First-principles data

Nb3NiSe6 [P6322] by r2SCAN meta-GGA → mean net atomic charge of Ni from Bader analysis 0.64 e, mean net atomic charge of Nb from Bader analysis 1.42 e, mean net atomic charge of Se from Bader analysis -0.82 e
Pu2NiRbSe4 [Cmcm] by r²SCAN+rVV10 → mean net atomic charge of Rb from Bader analysis 0.80 e, mean net atomic charge of Ni from Bader analysis 0.35 e, mean net atomic charge of Pu from Bader analysis 1.67 e, mean net atomic charge of Se from Bader analysis -1.12 e
Sn3PtPdRhLa3 [P-6] by r2SCAN meta-GGA → mean net atomic charge of La from Bader analysis 1.48 e, mean net atomic charge of Rh from Bader analysis -1.06 e, mean net atomic charge of Pd from Bader analysis -1.17 e, mean net atomic charge of Pt from Bader analysis -1.58 e, mean net atomic charge of Sn from Bader analysis -0.21 e
SnBaLiNa [F-43m] by r2SCAN meta-GGA → mean net atomic charge of Na from Bader analysis 0.74 e, mean net atomic charge of Li from Bader analysis 0.85 e, mean net atomic charge of Ba from Bader analysis 1.01 e, mean net atomic charge of Sn from Bader analysis -2.60 e
Ba2Li7 [R-3m] by r2SCAN meta-GGA → mean net atomic charge of Li from Bader analysis 0.82 e, mean net atomic charge of Ba from Bader analysis 0.69 e
Co2Ba2ClF7 [P21/m] by r²SCAN+U → mean net atomic charge of Ba from Bader analysis 1.74 e, mean net atomic charge of Co from Bader analysis 1.50 e, mean net atomic charge of Cl from Bader analysis -0.75 e, mean net atomic charge of F from Bader analysis -0.82 e
RhThSi3 [I4mm] by r2SCAN meta-GGA → mean net atomic charge of Th from Bader analysis 1.84 e, mean net atomic charge of Rh from Bader analysis -1.56 e, mean net atomic charge of Si from Bader analysis -0.09 e
Co2OF3 [Cmcm] by r²SCAN+U → mean net atomic charge of Co from Bader analysis 1.67 e, mean net atomic charge of O from Bader analysis -1.05 e, mean net atomic charge of F from Bader analysis -0.76 e
NiTmP [P63/mmc] by r2SCAN meta-GGA → mean net atomic charge of Tm from Bader analysis 1.72 e, mean net atomic charge of Ni from Bader analysis -0.48 e, mean net atomic charge of P from Bader analysis -1.24 e
Ba2CaMg2 [P21/m] by r2SCAN meta-GGA → mean net atomic charge of Ba from Bader analysis 0.74 e, mean net atomic charge of Ca from Bader analysis 0.98 e, mean net atomic charge of Mg from Bader analysis -1.23 e
Sc10Si3As3 [P-62m] by r2SCAN meta-GGA → mean net atomic charge of Sc from Bader analysis 1.35 e, mean net atomic charge of Si from Bader analysis -2.32 e, mean net atomic charge of As from Bader analysis -2.05 e
Cr2Al4Mn3O12 [C2/m] by r²SCAN+U → mean net atomic charge of Mn from Bader analysis 1.49 e, mean net atomic charge of Al from Bader analysis 2.58 e, mean net atomic charge of Cr from Bader analysis 1.84 e, mean net atomic charge of O from Bader analysis -1.54 e
Cu15Mn2Y2 [R-3m] by r2SCAN meta-GGA → mean net atomic charge of Y from Bader analysis 1.75 e, mean net atomic charge of Mn from Bader analysis 0.51 e, mean net atomic charge of Cu from Bader analysis -0.30 e
PtLa [Pnma] by r2SCAN meta-GGA → mean net atomic charge of La from Bader analysis 1.50 e, mean net atomic charge of Pt from Bader analysis -1.50 e
PtPdTiSc [F-43m] by r2SCAN meta-GGA → mean net atomic charge of Sc from Bader analysis 1.65 e, mean net atomic charge of Ti from Bader analysis 1.48 e, mean net atomic charge of Pd from Bader analysis -1.21 e, mean net atomic charge of Pt from Bader analysis -1.91 e
YTlCl4 [C2/c] by r²SCAN+rVV10 → mean net atomic charge of Tl from Bader analysis 0.78 e, mean net atomic charge of Y from Bader analysis 2.18 e, mean net atomic charge of Cl from Bader analysis -0.74 e